* OH-terminated amorphous Al2O3 (7.2 OH nm⁻²), surface Al atom (bonded to 3 O, and to C of the adsorbate; 0.8 Å below the adsorbate-free surface's top heavy atom) beside intact adsorbed CF2, at a coverage of 0.90/nm²: r2SCAN on r2SCAN+rVV10 geometries (remark: one small patch, and a learned potential made the glass; the surface is metastable, as it has a lower form; at best metastable, as a reacted form is lower; a bond of the surface opens) initial-state Bader charge of Al (no core hole) 2.43 e, Bader charge on Al in the core-hole state, including the charge of the hole 2.78 e
* a free-standing (100) film of 6 cation layers cut from polar orthorhombic (Pca21) HfO2, polar axis c, with 4 H2O taken up on each face per 25 Å² cell: one-shot HSE06 on r2SCAN+rVV10 orbitals and geometries (remark: not checked against measurements; some molecules are loosely bound and turn easily; sensitive to the arrangement of H; the k-mesh can miss a band edge) average ionization potential of the two surfaces 6.50 eV, E_ea averaged over the two sides 0.94 eV, calculated band gap (counting any surface states) 5.57 eV
* cyclopentadienyl formation via cyclo[CH(SiI)CHCHCHCH]* → C5H5* + SiI* on MnP-type RhSi(011) with Si termination (lattice constants b < a < c): rev-vdW-DF2 (remark: further bonds break past the saddle) d_TS(Si-C), breaking bond 2.33 Å, TS imaginary mode frequency with a frozen slab (absolute value) 107 1/cm, transition-state net Bader charge of the adsorbate -0.61 e, zero-point energy correction to the forward activation energy -0.05 eV
* bare Cu(111), surface Cu atom (bonded to H and 9 Cu; 0.1 Å above the adsorbate-free surface's top heavy atom) beside intact adsorbed SiHMe3, coverage 1.14 per nm²: RPBE ΔSCF on r2SCAN+rVV10 geometries (remark: its lab check passed, but had no case like this) Cu 2p3/2 binding energy (referenced to the Fermi level, calibrated to one measured line) 932.81 eV, Cu 2p3/2 relative binding energy (substrate line set to zero) 0.00 eV
* pristine Mo(110), N atom (in C4H12N2Sn; bonded to 2 C and Sn) of reacted Sn(NMe2)4 (split into C4H12N2Sn (on Mo) and 2 × C2H6N (on Mo)), at a coverage of 0.89/nm²: PBEsol ΔSCF on r2SCAN+rVV10 geometries (remark: its lab check passed, but had no case like this; other products may be lower; the hole is probably overscreened in this small cell; a charge-transfer final state, so the main line may lie higher) N 1s binding energy (referenced to the Fermi level, calibrated to one measured line) 398.08 eV
* the aqueous equilibrium [Ni(C5H7O2)(H2O)4]⁺ ⇌ [Ni(C5H7O2)(OH)(H2O)3] + H⁺, ligand, in any protonation state: acetylacetonate: ωB97M-V/SMD//B3LYP-D4 with no outer waters and a literature proton hydration energy (remark: this method missed its lab check; the method's mean absolute error on like measurements is 4.1 log units) acid dissociation exponent at 25 °C 12.7, standard reaction Gibbs energy at 25 °C 72.3 kJ/mol
* bare α-quartz SiO2(0001), closed by siloxane bridges, etch step (*O)4Si + HF(g) + NH3(g) → (*O)3SiF + *OH + NH3(g) (HF breaking the Si-O back bond, with NH3 as the proton's relay), 1.44 nm² cell: HSE06-D3(BJ)//r2SCAN+rVV10 (remark: one edge is a state of the slab's back; the saddle covers only part of the step) calculated HOMO–LUMO gap of the thin slab at the transition state, including surface states 7.33 eV
* silicon (space group Fd-3m) substitutionally doped with bismuth to 9.2×10²⁰ atoms/cm³ (1.85 atomic percent), neutral dopants arranged periodically, fixed undoped r2SCAN cell, without spin-orbit interaction: TASK on r2SCAN geometries (remark: not checked against measurements) number of free electrons donated by each dopant atom 1